Computed values

initially bare m-WO₃(001) at an oxygen replacement density of 2.8 nm⁻², with 2 Br taking the place of each O, 1.08 nm² surface cell / r²SCAN+rVV10 / back bonds broken per computational cell 0
clean 4H-SiC(112̄0) after uptake of 3.7 HF/nm², 1.07 nm² surface cell / r²SCAN+rVV10 / back bonds broken per computational cell 0